Calculated properties

GeSi3C4 in R3m, at 5 GPa | PBEsol | volumetric strain -2.813 %
ZnSnS₂ in P6̄m2, external pressure of 1.5 GPa | rev-vdW-DF2 | volumetric strain -6.470 %
Mo₂Ru₃ in P3̄m1, external pressure of 10 GPa | r2SCAN | volumetric strain -3.134 %
HfTi₆C₇ in R3̄m, external pressure of 12 GPa | PBE | volumetric strain -4.373 %
Pd8Pb3Si in P-6m2, at 4 GPa | r2SCAN | volumetric strain -2.965 %
rutile-type RuO₂, external pressure of 3 GPa | PBE | volumetric strain -1.155 %
hexagonal BN, external pressure of 0.5 GPa | rev-vdW-DF2 | volumetric strain -1.376 %
ZnO in P4₂/mnm, external pressure of 4.5 GPa | PBEsol | volumetric strain -3.246 %